Computed values

| compound | space group | case | method | remark | result |
|---|---|---|---|---|---|
| VAu | P4/nmm | - | DFT (LDA) | doubtful | bulk modulus B 206 GPa |
| Sr2BN2H | R-3m | on the lattice of Ba2BN2H | DFT (LDA) | - | theoretical VBM–CBM gap 2.37 eV |
| CdSiBi$_2$ | I$\bar{4}$2d | +2% uniaxial deformation along [100] | PET-OMat-S (machine-learned potential) | - | V/N 35.3 A^3/atom |
| Ca$_2$FeO$_3$ | Immm | at the lattice parameters of Sr$_2$FeO$_3$ | PET-OMat-S (machine-learned potential) | - | frequency of the lowest Γ-point optical mode (negative values denote imaginary frequencies) -135.7 cm-1 |
| Ba$_2$PtAu | Amm2 | - | DFT (LDA) | - | density of states within about 0.2 eV of the Fermi energy 0.547 states/eV per atom; avg. Fermi velocity v$_F$ 5.170 10⁵ m/s |
| Pt$_5$SiAs | P4/mmm | at the lattice parameters of Ni$_5$SiAs | DFT (LDA) | - | density of states within about 0.2 eV of the Fermi energy 0.344 states/eV per atom |
| Li$_2$AgBiF$_6$ | R3 | - | PET-MAD-S 1.6+D3(BJ) (machine-learned potential) | - | c$_{44}$ 22.67 GPa; Hill-averaged Poisson ratio 0.282; polycrystalline longitudinal sound velocity 3.543 km/s; transverse elastic wave velocity in the polycrystal 1.951 km/s; Debye temperature from elastic constants 287.2 K |
| MoNb$_5$N$_6$ | P$\bar{6}$2m | - | rev-vdW-DF2 | - | formation energy from the elements -1.24 eV atom⁻¹ |
| RuPt5 | Cmmm | - | PET-OMat-S (machine-learned potential) | - | formation energy from the elements 0.02 eV atom⁻¹ |
| Zr$_2$Rh$_2$AsP | P$\bar{4}$m2 | - | DFT (LDA) | doubtful | conduction-band effective mass 0.38 m₀ |
| ZrAl$_2$Ga | I4/mmm | - | PET-OMAD-S (machine-learned potential) | - | bulk modulus B 100 GPa |
| barium magnesium fluoride | Cmcm | - | DFT (r2SCAN) | without LO-TO splitting | highest optical phonon frequency at Γ 559 cm-1 |